Crystal; Space group; Method; Atomic volume [Å³/atom]
gallium aluminum selenide (Ga5Al3Se8); P3m1; PET-MAD-S 1.6+D3(BJ) (machine-learned potential); 24.5